crystal  symmetry  case  method  remark  result
cubic intermetallic ZrAuIn  F-43m  -  HSEsol  -  lowest zone-centre optic mode frequency (negative when imaginary) 161.5 cm-1
tetragonal Sc2ZrGaO (scandium zirconium gallium oxide)  P4/mmm  -  DFT (PBEsol)  -  lowest zone-centre optic mode frequency (negative when imaginary) 128.4 cm-1
tetragonal intermetallic HfPtNi2  P4/mmm  on the lattice of HfPtPd2  PBEsol+DMFT  -  max. long-lived d moment (PM state) 0.036 μB; largest instantaneous d-shell moment m_inst 1.026 μB; quasiparticle mass enhancement 1.241
Ti3MoC2N2  P4mm  -  PET-OMAD-S (machine-learned potential)  -  heat of formation -1.21 eV atom⁻¹
orthorhombic Ir3Ga2B (iridium gallium boride)  Pmm2  -  DFT (PBEsol)  -  polycrystalline longitudinal elastic wave velocity vl 4.944 km s⁻¹; transverse sound velocity vt of the polycrystalline aggregate 2.436 km s⁻¹; elastic Debye temperature θD 345.6 K
SrAgO2  C2/m  -  r2SCAN+D4  doubtful  mean electronic dielectric constant ε∞ 9.281; orientationally averaged refractive index in the long-wavelength limit 3.046
monoclinic SrMg4S3O2  Cm  -  DFT (r2SCAN)  -  highest zone-center phonon frequency of the computed cell 511.2 cm-1
monoclinic Cd5ZnS4Te2  Cm  -  CAM-B3LYP  -  cell volume per atom 27.7 Å^3/atom
V3In  Cmmm  -  MS-B86bl  -  near-Fermi-level density of states (DOS, window half-width ≈ 0.2 eV) 1.204 states/eV per atom; avg. Fermi velocity vF 2.602 10⁵ m/s
monoclinic Sc4AsSb2Bi  P2/m  -1.2% biaxial strain in the (001) plane  hybrid DFT (HSE06)  -  near-Fermi-level density of states (DOS, window half-width ≈ 0.2 eV) 0.106 states/eV per atom; E_strain 2.703 meV per atom; half-trace of the in-plane stress tensor (compression negative) -1.537 GPa
tetragonal indium phosphide  P42/mnm  -  DFT (LDA)  -  lowest zone-centre optic mode frequency (negative when imaginary) 12.85 cm-1
triclinic TaNb5As2P4  P1  -  DFT (LDA)  doubtful: it includes the strain energy of another functional's geometry  heat of formation -0.95 eV atom⁻¹
tetragonal intermetallic BaAl2Ga2  I4/mmm  -  DFT (PBEsol)  -  phonon-limited in-plane resistivity ρab at room temperature 22.14 μΩ·cm; c-axis electron-phonon resistivity at room temperature 48.00 μΩ·cm; electron-phonon interaction constant lambda 0.365; electronic mean free path at room temperature 9.259 nm
NaLi2Zr3Rh3Sn3  Imm2  at 3 GPa  DFT (PBEsol)  -  cell volume per atom 16.4 Å^3/atom
tetragonal BeCN2  I-4m2  -1% uniaxial strain along [001]  DFT (r2SCAN)  -  cell volume per atom 9.5 Å^3/atom
orthorhombic intermetallic CaRh2Sn2  Fmmm  -  rev-vdW-DF2  -  near-Fermi-level density of states (DOS, window half-width ≈ 0.4 eV) 0.459 states/eV per atom
Mg2HgZn2Se5  I-4m2  at 1.5 GPa  MN15-L  -  calculated lowest direct band-gap energy E_dir 1.716 eV
monoclinic intermetallic WCu5  C2/m  -  DFT (r2SCAN)  -  near-Fermi-level density of states (DOS, window half-width ≈ 0.2 eV) 0.641 states/eV per atom
monoclinic Au5BiF8 (gold bismuth fluoride)  C2/m  -  SOGGA11  doubtful: it includes the strain energy of another functional's geometry  heat of formation -0.65 eV atom⁻¹
Cs3RbBr4  Cmmm  +3% uniaxial strain along [001], other dimensions held  TASK  -  calculated E_gap 7.50 eV
monoclinic intermetallic CoNi3Mn2  P2/m  on the lattice of CoNi3Al2  HISS  doubtful: it relaxed to a cell whose proportions differ from the given one's by over 8%  total magnetic moment per atom 2.17 μ_B/atom
cubic aluminium vanadate  Fd-3m  -  AM05  -  cell volume per atom 11.0 Å^3/atom
SrCaTi2O6  Imm2  -  HSE03+SOC  -  cell volume per atom 11.5 Å^3/atom
hexagonal intermetallic NbRu2  P63/mmc  -  DFT (r2SCAN)  -  near-Fermi-level density of states (DOS, window half-width ≈ 0.2 eV) 0.997 states/eV per atom; Drude plasma energy ħω_p averaged over directions 5.985 eV; basal-plane Drude plasma energy ħω_p 6.445 eV; Drude ħω_p (c-axis component) 4.939 eV; mean ρ0 × λ over crystal directions 6.652 10⁻¹⁶ Ω m²; ρλ figure of merit for basal-plane transport 5.747 10⁻¹⁶ Ω m²